First-principles data

OFR2 gives Al1 Zn2 (Immm) (remark: doubtful) a mean Fermi velocity of 12.65 10⁵ m/s.
MS-PBEl gives PtAg3 (Pm-3m) a mean Fermi velocity of 8.180 10⁵ m/s.
v2-sregTM predicts that Mo1 Ni1 V2 (P4/mmm) (external pressure of 1.5 GPa) (remark: doubtful) has a mean Fermi velocity of 2.373 10⁵ m/s.
GGA-PBEsol predicts that Ag1 In1 Pd1 Pt1 (Pmmm) (remark: doubtful) has a mean Fermi velocity of 6.047 10⁵ m/s.
r2SCAN+SOC gives Cu1 In1 Pd2 (P4/mmm) (+1% (110) biaxial strain) (remark: doubtful) a mean Fermi velocity of 6.067 10⁵ m/s.
vdW-DF-C09 gives Co2 Ni1 W1 (P4/mmm) a mean Fermi velocity of 2.389 10⁵ m/s.
GGA-PBEsol predicts that FeCoPtNi (Pmmm) (+1% biaxial strain in the (001) plane, other dimensions held) (remark: doubtful) has a mean Fermi velocity of 3.549 10⁵ m/s and an energy relative to the unstrained cell of 3.662 meV/atom.
rev-vdW-DF2 predicts that InBi2 (P6/mmm) (-0.8% uniaxial strain along [1-100]) (remark: doubtful) has a mean Fermi velocity of 10.15 10⁵ m/s.